Ca2Ag [I4/mcm]; OFR2; density of states within about 0.2 eV of the Fermi level 0.747 states/eV per atom